DFT results

At the PET-OMat-S+D3(BJ) (machine-learned potential) level, a neutral Se-site vacancy (site 2 of 6) in ordered W₀.₅Mo₀.₅Se₁.₅Te₀.₅ (P3m1) (36-atom simulation cell, with respect to the elemental phases) shows a defect formation energy of 3.45 eV. At the PBE+D3(BJ) level, a neutral Al-on-In antisite (site 2 of 2) in InAl2Sb3 (P1) (24-atom cell, from the pure elements) (remark: doubtful: it includes the strain energy of another functional's geometry) shows a defect formation energy of -0.06 eV.